We ran PBEsol on Ag2CdSnS2Se2 [#1] and found that its cell volume per atom is 25.5 A^3/atom.
We ran r2SCAN on a Nb-for-Zr substitution (Nb_Zr) in ZrIr5P [#123] (site fraction 1/4) and found that its density of states within about 0.4 eV of the Fermi energy is 0.487 states/eV per atom.
When Cr2Pt6B [#225] is calculated with MS-PBEl, the near-EF spin polarization is 72.49 % and the highest spin moment of any atom is 3.448 Bohr magnetons.
We ran HSE06 on SrRhAs [#194] and found that its density of states within about 0.4 eV of the Fermi energy is 0.688 states/eV per atom.
When HgAsP [#160] is calculated with MACE-MPA-0+D3(BJ) (machine-learned potential), the second-order elastic constant C44 is 4.28 GPa and the ν_VRH is 0.300.
When Mg4SnSe2STe2 [#6] is calculated with SCAN (remark: doubtful: it includes the strain energy of another functional's geometry), the enthalpy of mixing ΔH_mix from the R3m end members Mg4SnS3Te2 and Mg4SnSe3Te2 is 3.894 meV per atom.
We ran LDA on YScN2 [#166] and found that its computed energy gap between occupied and unoccupied states is 0.000 eV.
We ran HSE06 on the (100) face of Sn4PSe3 [#139] (11.6 Å thick) and found that its electron work function is 4.36 eV.